DFT results

At the r2SCAN meta-GGA level, DyYTi₄Co₄ (Cmmm) (remark: doubtful) shows a heat of formation of 0.04 eV per atom.

According to SG4, TiCu4ZnAl2 (P4/mmm) has a heat of formation of -0.22 eV per atom.

At the r2SCAN-L level, Pt5S3Se5Te2 (P3m1) (remark: doubtful: it includes the strain energy of another functional's geometry) shows a heat of formation of -0.36 eV per atom.

According to HSE06 hybrid DFT, V₃Pd (Cmmm) (remark: doubtful: it includes the strain energy of another functional's geometry) has a heat of formation of -0.16 eV per atom.

According to GGA-PBEsol, SrAg₂Al₃ (P6/mmm) has a heat of formation of -0.31 eV per atom.

According to DFT-LDA, Ca₃Ta₂O₈ (R-3m) has a heat of formation of -3.44 eV per atom.

According to LAK, Ti₂NbRuAl₄ (Pmmm) (remark: doubtful: it includes the strain energy of another functional's geometry) has a heat of formation of -0.50 eV per atom.

According to SevenNet-0 (machine-learned potential), CsPdBr₃ (C2/m) (remark: doubtful: it relaxed to a cell whose proportions differ from the given one's by over 8%) has a heat of formation of -1.07 eV per atom.

At the PET-OMat-S (machine-learned potential) level, In₄NPSbAs (I-4) shows a heat of formation of -0.05 eV per atom.

According to GGA-PBEsol, LiCaSb (P4/nmm) has a heat of formation of -0.95 eV per atom.

According to MS1, Fr2NbOF5 (I4mm) (remark: doubtful: it includes the strain energy of another functional's geometry) has a heat of formation of -3.01 eV per atom.

According to HSE06 hybrid DFT, ScAuTe2 (R-3m) has a heat of formation of -0.90 eV per atom.